First-principles data

optB88-vdW//rev-vdW-DF2 gives PF2O(ads) → PF2(ads) + O(ads) on the Rh(111) surface (remark: not checked against measurements) a reaction energy for separately adsorbed reactants and products of 0.30 eV.
r2SCAN+rVV10 with HSE06 band edges predicts that the tungsten interstitial in TeZn [F-43m, cubic] (remark: a lower state may be missing; a charge may not be stable) has a maximum stable charge state, q_max of 3 e and a q_min (lowest stable charge state) of -2 e.
rev-vdW-DF2 gives pyridine adsorbate on a bare Pt(111) slab (coverage 0.94 per nm², intact) a shortest adsorbate–surface C–Pt distance of 2.17 angstrom.
transition-state theory on HSE06-D3(BJ)//r2SCAN+rVV10 predicts that the reaction [C2H5O]* + Ru(EtCp)2 → EtCp* + [C2H5O]Ru(EtCp) (Ru(EtCp)2 = bis(ethylcyclopentadienyl)ruthenium) at a full inhibitor layer of ethanol (bound by EtOH + OH* → C2H5O* + H2O; 5.6 per nm²) on native copper oxide modeled as Cu2O(100) with 5.6 bridging OH nm⁻² (1.43 nm² cell, gas at 10 Pa) (remark: not checked against measurements; from a constrained structure, not a true saddle; with estimated vibrations) has an activation energy of the reaction from the adsorbed state, from the local Arrhenius slope at 250 °C of 6.11 eV, a log k (base 10, k in s⁻¹) for the surface reaction from the adsorbed state at 250 °C of -44.8 and a log10 of the reaction probability per impingement at T = 250 °C of -58.4.
PBEsol ΔSCF on r2SCAN+rVV10 geometries gives a C atom (bonded to 3 H and Ga; C-Ga 1.98 Å) of intact adsorbed GaMe3 on bare alpha-Al2O3 (0001) (coverage 0.73 per nm²) (remark: its lab check passed, but had no case like this; at best metastable, as a reacted form is lower) a C 1s core-level binding energy (CLBE, from the surface's pre-adsorption vacuum level, aligned to one measured peak) of 289.19 eV.
r2SCAN+rVV10 predicts that the reaction Si-CH3 + NH3 → Si-NH2 + CH4 of one molecule with one Si-CH3 bond in organosilica glass (SiCOH) with equimolar CH3 and Si (model composition Si22C22O33H66) (at one 1.84 Å bond picked as typical, with the attacked Si bonded to 3 O and 1 C, and the leaving C to 3 H and 1 Si at angles of 109°, 111° and 113° to the bond) (remark: the glass is a bond-switching model) has a zero-point energy (ZPE) contribution to the transition state energy, referenced to the isolated molecule and the empty glass of -0.05 eV and a ZPE-corrected minus uncorrected reaction energy (relative to the free gas and the empty glass, by-product released to the gas phase) of 0.00 eV.
ωB97M-V//ωB97X-D3(BJ) predicts that the gas-phase dissociative ionization e⁻ + SiMe(OMe)2 → Si(OMe)2⁺ + CH3 + 2 e⁻ (remark: not checked against measurements) has a thermodynamic threshold (T = 0 K) of 10.15 eV.
PBEsol predicts that the band of the symmetric Si-Cl stretch of Cl bonded to Si (mixed with the motion of the slab's own bonds; skeletal bend at Si bonded to three Cl and O; one mode per cell) at the reacting site after the step O-H* + SiCl4 → O-SiCl3* + HCl on amorphous SiO2 with 4.1 OH per nm² (1.5 nm² cell) (remark: not checked against measurements; one small patch, and a learned potential made the glass; the product may have lower forms; less sure, as it couples to atoms that were held) has a surface-normal component of the infrared intensity per cell of 32 km/mol.
r2SCAN+rVV10//rev-vdW-DF2 gives the reaction CH3CHCHCH* → CH3CCHCH* + H* on Si-terminated PtSi(011) (axes b < a < c) (remark: not checked against measurements) a reaction energy for separately adsorbed reactants and products of 0.04 eV.
LAK on r2SCAN geometries predicts that an In atom (bonded to 6 O; 3.96 Å from the defect) at an O vacancy holding one H (charge +1; as H on metal; the missing O was bonded to 1 In, 1 Ga and 1 Zn; nearest metals Ga at 1.8 Å, In at 2.1 Å, Zn at 2.4 Å, In at 3.2 Å and Zn at 3.3 Å) in a-InGaZnO (In:Ga:Zn = 4:2:3) (remark: such values missed their lab check, which had only other elements; a learned potential made the glass) has a ¹¹⁵In nuclear quadrupole coupling constant (C_Q) of -106 MHz.
PW6B95-D3(BJ)//ωB97X-D3(BJ) predicts that the homogeneous gas reaction InF3 + CH3 → InF2 + CH3F (abstraction route) has an enthalpy of reaction at 298 K of -52.4 kJ mol⁻¹.
PBEsol gives a 3-atom Ta cluster on θ-TaN(0001), with a full layer of NH in the places of the next N (lowest form found, including any reaction with the surface) (remark: it reacts with the surface, and a lower structure may well be missing; an idealized termination) a r_min(Ta-Ta) within the cluster of 2.79 angstrom, a nearest-neighbor distance to a surface H atom of 1.82 angstrom, a net Bader charge of the cluster of 5.61 e, a cluster net spin magnetic moment from Hirshfeld analysis of 0.5 μB and an adhesion energy from a single-point free-cluster reference at the supported geometry (positive if bound) of 18.17 eV.
transition-state theory on CCSD(T)//PBE0-D3(BJ) predicts that the gas-phase reaction AlMe2(OiPr) + NH3 → AlMe2(NH2) + iPrOH (remark: not checked against measurements; the saddle lies below the separated products; the reactants first form a complex; the barrier from the reactants' complex may be much higher) has a log10 k_eff (s⁻¹) per molecule at 100 Pa co-reactant pressure and 200 °C of 3.0, a log10 k_eff (s⁻¹) per molecule at 100 Pa co-reactant pressure and 300 °C of 3.8 and a log10 k_eff (s⁻¹) per molecule at 100 Pa co-reactant pressure and 400 °C of 3.6.
PBE0-D3(BJ)//ωB97X-D3(BJ) gives the gas-phase dissociative electron attachment e⁻ + TiH(NHMe)3 → TiH(NHMe)2⁻ + NHMe (remark: not checked against measurements) a thermodynamic threshold (T = 0 K) of 3.27 eV.
rev-vdW-DF2 gives atomic N adlayer on Ni(111) (0.85 nm² cell) (remark: not checked against measurements; the surface itself rearranges; at best metastable in rev-vdW-DF2) an E_f per adsorbate at 14.2 nm⁻² (average, referenced to N2(g)) of 0.36 eV.
LDA gives polar orthorhombic (Pca21) Hf0.5Zr0.5O2 with Ge on 6.25% of the cation sites ((001) film at 0% biaxial strain, one quasi-random Hf15Zr15Ge2O64 cell) (remark: not checked against measurements) a unit-cell dimension a of 5.214 angstrom, a cell parameter b of 4.977 angstrom and a c-axis length of 5.003 angstrom.